{"formula": "HfAlC2", "sg": "R-3m", "case": "-1% biaxial strain in the (0001) plane", "xc": "MACE-MPA-0 (machine-learned potential)", "volume [Å³/atom]": 11}